Within HSEsol, a sheet of Cu2MoSe4 (P-42m) (1 layer) is found to have a calculated E$_{g}$ of 1.65 eV.